When Li<sub>2</sub>AuCl<sub>3</sub> (C2/m) is calculated with r2SCAN+rVV10, the D<sub>calc</sub> is 4.00 g/cc, the E<sub>compound</sub> − E<sub>competing</sub> phases is 95 meV atom⁻¹ and the cohesive energy per atom is 3.27 eV atom⁻¹. When Rb3Mo7S14F3 (C2/m) is calculated with r2SCAN+rVV10, the D<sub>calc</sub> is 4.27 g/cc, the E<sub>compound</sub> − E<sub>competing</sub> phases is 46 meV atom⁻¹ and the cohesive energy per atom is 4.71 eV atom⁻¹.